Simulation summary

r2SCAN+rVV10 gives initially bare amorphous Al2O3, after replacing 7.2 O per nm² by S (1.11 nm² cell) (remark: a rebuilt layer, which a real surface needn't reach; from a provisional projection; one patch of a glass that a learned potential made) an average S–Al ICOHP of added S bonded to 2 Al of -6.56 eV and a mean sulfur–aluminum bond order (ICOBI) for added sulfur bound to 2 Al of 0.92.